Calculated properties

CuAl5Se8 (space group F-43m) | DD-r2SCANH with spin-orbit coupling | calculated energy band gap: 1.90 eV